Within HISS, a vacant O site with NH introduced, near the interface of amorphous SiO2 on amorphous InGaZnO4 (d_int = 0.8 Å (in a-InGaZnO4, from interface #1)) (remark: one site in one model; includes a wider rearrangement of the stack; the same calculation in HSE06 missed its lab check) is found to have a transition level above valence band of amorphous InGaZnO4 (+2/0) of 1.82 eV.